DFT results

We ran PET-MAD-S 1.6 (machine-learned potential) on NbTiCN [I-4m2, #119] and found that its bulk modulus is 263 GPa.
We ran HSE06 on strontium calcium thallium arsenide (SrCa2Tl2As4) [C2/m, #12] and found that its calculated VBM–CBM gap is 0.46 eV.
We ran r2SCAN+D3(BJ) on SnTiS3Se [Pm, #6] (remark: without LO-TO splitting) and found that its maximum zone-center phonon frequency (no LO-TO splitting) is 347 cm^-1.
When radium lanthanum ruthenium oxide (Ra2LaRuO6) [Fm-3m, #225] is calculated with r2SCAN+rVV10 (remark: not the ground state), the mean atomic volume is 16.0 A^3/atom.
We ran rev-vdW-DF2 on zinc tin telluride (Zn3Sn2Te5) [C2/m, #12] (remark: doubtful: it includes the strain energy of another functional's geometry) and found that its heat of formation is -0.22 eV atom⁻¹.
We ran PBEsol on the Ti-Mo-Pt-Cu compound TiMoPtCu [Pmmm, #47] and found that its density of electronic states g(E) within roughly 0.2 eV on either side of the Fermi level is 0.756 states/eV per atom, its average Fermi velocity is 3.870 10⁵ m/s, its Voigt–Reuss–Hill shear modulus is 84.14 GPa, its modulus of elasticity (Hill average) is 223.8 GPa, its free-carrier plasma energy averaged over all directions is 5.540 eV and its ⟨ρλ⟩ (orientational average) is 8.168 10⁻¹⁶ Ω m².
When the Rh-Zn-Ga compound RhZn2Ga [P4/mmm, #123] is calculated with PBEsol, the bulk modulus is 153 GPa.
When Hf3NbPdIn [Pm] is calculated with PET-OMat-S (machine-learned potential) (remark: doubtful: the cell and its end members may not have kept one structure), the energy relative to the composition-weighted average of Nb4PdIn and Hf4PdIn in their Cmmm forms is 31.62 meV/atom.
We ran SevenNet-l3i5 (machine-learned potential) on the Ti-Ir-Co-Al compound TiIrCoAl [F-43m, #216] (at 4 GPa) and found that its lowest q = 0 optical phonon frequency ν_opt (minus sign if imaginary) is 116.5 cm^-1.
We ran SevenNet-l3i5 (machine-learned potential) on ZrNaRb2OF5 [I4mm, #107] and found that its mean atomic volume is 17.6 A^3/atom.
When Ti3SnO8 [C222] is calculated with r²SCAN, the highest zone-center phonon frequency of the computed cell is 816.3 cm^-1 and the energy relative to the composition-weighted average of TiO2 and SnO2 in their I41/amd forms is 20.63 meV/atom.
When NiAs-type PtSn [P63/mmc] (-0.75% biaxial strain in the (0001) plane) is calculated with HISS, the density of electronic states g(E) within roughly 0.2 eV on either side of the Fermi level is 0.280 states/eV per atom, the average Fermi velocity is 13.43 10⁵ m/s, the strain-induced change in total energy is 2.156 meV/atom and the mean in-plane stress (negative in compression) is -2.128 GPa.
When Bi4As2SeS3 [Cm] is calculated with r²SCAN, the mean atomic volume is 27.1 A^3/atom.
We ran HSE12s on yttrium zirconium nitride (Y2ZrN3) [P-3m1, #164] (at 8 GPa) (remark: without LO-TO splitting) and found that its maximum zone-center phonon frequency (no LO-TO splitting) is 554 cm^-1.
We ran OFR2 on calcium silver titanium sulfide (CaAg2TiS4) [I-4, #82] and found that its heat of formation is -1.06 eV atom⁻¹.
When La4N2Se3 [C2/c] is calculated with optB88-vdW (remark: doubtful: it includes the strain energy of another functional's geometry), the heat of formation is -1.97 eV atom⁻¹.
We ran r²SCAN on zirconium vanadium nitride (ZrV2N3) [P4/mmm, #123] (lattice fixed to that of ZrTi2N3) and found that its total magnetic moment per atom is 0.60 Bohr magnetons per atom.
When palladium tin sulfide (PdSnS2) [R-3m, #166] is calculated with PET-OMAD-S (machine-learned potential) (remark: without LO-TO splitting), the maximum zone-center phonon frequency (no LO-TO splitting) is 260 cm^-1.
When magnesium scandium boride (MgScB4) [Pmmm, #47] (superlattice, 1/1 stacking) is calculated with PBEsol, the longitudinal acoustic velocity (polycrystalline average) is 11.10 km/s, the transverse acoustic velocity vT in polycrystalline form is 7.182 km/s and the ΘD (elastic) is 1103 K.
We ran r²SCAN on Zn3Se2O [Cmc21, #36] and found that its average electron effective mass is 0.14 m_0.
When sodium tantalum nitride (NaTaN2) [I-42d, #122] is calculated with HSE06, the calculated VBM–CBM gap is 3.76 eV.
We ran HSE06 on ordered Mg0.5Zn0.5Zr2 [P4/mmm, #123] and found that its mean atomic volume is 22.0 A^3/atom.
We ran HISS on scandium selenide (Sc2Se3) [Pnma, #62] and found that its calculated minimum vertical band gap is 1.078 eV and its directional harmonic mean hole mass ⟨1/mh*⟩⁻¹ is 0.632 m_0. In the lab, Sc2Se3 (Fddd) shows a band gap of 2.13 eV.
We ran SevenNet-l3i5 (machine-learned potential) on the Sr-Ca-Rh-Sn compound SrCaRh2Sn2 [Imma, #74] and found that its mean atomic volume is 26.5 A^3/atom.
When InNa2PS4 [I-42m, #121] is calculated with SG4, the mean atomic volume is 23.9 A^3/atom.
When ordered Ge0.25Sn0.625Si0.125 [Cmm2, #35] is calculated with r²SCAN, the heat of formation is 0.17 eV atom⁻¹.
When In4NAs3 [Pmm2, #25] is calculated with PET-OMat-S (machine-learned potential) (remark: without LO-TO splitting), the maximum zone-center phonon frequency (no LO-TO splitting) is 448 cm^-1.
When HfRhSi2 [Pmn21] is calculated with PET-OMat-S (machine-learned potential), the lowest q = 0 optical phonon frequency ν_opt (minus sign if imaginary) is 92.45 cm^-1.
We ran r²SCAN on LaAu2Zn2 [I4/mmm] (+0.5% uniaxial strain along [001]) and found that its lattice parameter along the a axis is 4.172 angstrom, its unit cell dimension c is 11.99 angstrom, its mass per unit volume is 10.56 g/cm³, its mean NN distance is 2.753 angstrom, its minimum distance from La to its nearest neighbors is 3.268 angstrom and its d_max from La to its first coordination shell is 3.268 angstrom.
When rock-salt TaC (under biaxial strain of -1.5% in the (110) plane) is calculated with AM05, the density of electronic states g(E) within roughly 0.2 eV on either side of the Fermi level is 0.298 states/eV per atom, the average Fermi velocity is 9.781 10⁵ m/s, the strain-induced change in total energy is 10.67 meV/atom and the mean in-plane stress (negative in compression) is -11.09 GPa.
We ran r2SCAN+D3(BJ)+SOC on silver gold gallium selenide (AgAuGa2Se4) [P2/m, #10] and found that its heat of formation is -0.38 eV atom⁻¹.
When Mo2LaSi2C [P4/mmm, #123] is calculated with r2SCAN+SOC, the mean atomic volume is 16.4 A^3/atom.